- NiSi (Pnma), Be impurity, Δμ_i ≤ 0 and vacancy E_f ≥ 0 as the only bounds on the rich limits, no limits from other compounds: optB86b-vdW on r2SCAN geometries (remark: the same calculation in r2SCAN missed its lab check) equilibrium E_a for Si-vacancy-assisted diffusion from the ground-state site, Ni-rich 1.82 eV, Si-rich equilibrium activation enthalpy of diffusion via V_Si, with its most stable site as the zero of energy 2.81 eV
- TaSi2 (P6_222), Be impurity, Δμ_i ≤ 0 and vacancy E_f ≥ 0 as the only bounds on the rich limits, no limits from other compounds: r2SCAN meta-GGA (remark: this method missed its lab check) equilibrium E_a for Si-vacancy-assisted diffusion from the ground-state site, Ta-rich 2.33 eV, Si-rich equilibrium activation enthalpy of diffusion via V_Si, with its most stable site as the zero of energy 3.02 eV
- RhSi (Pnma), Al impurity, Δμ_i ≤ 0 and vacancy E_f ≥ 0 as the only bounds on the rich limits, no limits from other compounds: PBEsol on r2SCAN geometries (remark: the same calculation in r2SCAN missed its lab check) equilibrium E_a for Si-vacancy-assisted diffusion from the ground-state site, Rh-rich 2.39 eV, Si-rich equilibrium activation enthalpy of diffusion via V_Si, with its most stable site as the zero of energy 4.50 eV
- NiSi2 (Fm-3m), dissolved Sb, rich limits set by the pure elements or spontaneous vacancies, ignoring other compounds: RPBE on r2SCAN geometries (remark: the same calculation in r2SCAN missed its lab check; this route is in doubt) equilibrium E_a for Si-vacancy-assisted diffusion from the ground-state site, Ni-rich 0.80 eV, Si-rich equilibrium activation enthalpy of diffusion via V_Si, with its most stable site as the zero of energy 1.27 eV